We ran r2SCAN meta-GGA on Hf₄FeCuP₂ (Pm) and found that its volume is 16.2 Å3/atom.
We ran r2SCAN meta-GGA on BaIrAlO₆ (P3̄1c) and found that its energy relative to the ordered P312 structure is -0.698 meV atom⁻¹.
When SnO (Pca21) (+3% uniaxial strain along [100]) is calculated with r²SCAN+rVV10, the m_h* (harmonic average over directions) is 0.841 m0, the median photon energy hν for optical transitions is 4.538 eV, the energy relative to the unstrained structure is 2.273 meV atom⁻¹ and the longitudinal stress in uniaxial tension (+) or compression (−) is 1.495 GPa.
We ran DFT (PBEsol) on Ga₂STe₂ (Imm2) and found that its ΔE_f is -0.39 eV/atom.
We ran EAM (force field) on TaPt₇ (I4/mmm) and found that its B_0 is 238 GPa.
When ZrPd₂In (P4/mmm) is calculated with RPA@r²SCAN, the ΔE_f is -0.67 eV/atom.
When CrTiNbN3 (P3m1) (+1.5% biaxial strain in the (10-10) plane) is calculated with SevenNet-0 (machine-learned potential), the energy relative to the unstrained structure is 2.261 meV atom⁻¹ and the mean in-plane stress σ_∥ (positive = tensile) is 2.614 GPa.
We ran r²SCAN+D3(BJ) on C₈H₁₄O₄ (P1) (ε_biax = +1% in the (010) plane, all other strains zero) and found that its calculated VBM–CBM gap is 5.67 eV.
When Yb₂Eu₂Bi₂O (I4/mmm) ((001) biaxial strain, ε = +3%) is calculated with DFT (PBEsol), the volume is 26.8 Å3/atom.
We ran DFT (PBEsol) on Sn₃Ge₂SiN₈ (R3m) and found that its ΔE_f is -0.07 eV/atom.
We ran rSCAN on Ti₂ZnGa (P4/mmm) ((001) biaxial strain, ε = +1.2%) and found that its density of states within about 0.2 eV of the Fermi energy is 0.828 states/eV per atom, its mean Fermi velocity ⟨v_F⟩ is 2.543 10⁵ m/s, its energy relative to the unstrained structure is 1.296 meV atom⁻¹ and its mean in-plane stress σ_∥ (positive = tensile) is 1.087 GPa.
We ran r2SCAN meta-GGA on Nb₃CrAl₂B₂ (P3m1) (remark: without LO-TO splitting) and found that its ω_max(Γ) is 667 cm⁻¹.